crystal	system	method	remark	trace of the relaxation volume tensor [Å^3]	strain derivative of the formation energy under tensile biaxial strain in the (001) plane [meV/%]	formation energy change per unit tensile strain under [100] uniaxial stress [meV/%]
ruthenium	P$_\text{Ru}$ center	GGA-PBEsol	this method missed its lab check	-1.4	48	18